Computed values

crystal, case, functional, remark, sum of the two in-plane components of the infrared intensity per cell [km/mol]
β-Si3N4(0001) with 6.0 NH2 and 6.0 NH per nm², "band of the antisymmetric C-H stretch of CH3 bonded to C (2 modes per cell) at the reacting site after the step N-Hf(NH2)(NEtMe)2* + NH3 → N-Hf(NH2)2(NEtMe)* + HNEtMe (earlier: Hf(NEtMe)4 binds at N-H and loses NEtMe as HNEtMe, then NH3 replaces the grafted group's NEtMe with NH2, releasing HNEtMe), 1.5 nm² cell", PBEsol, "not checked against measurements; the product may have lower forms; rough, from few k-points", 26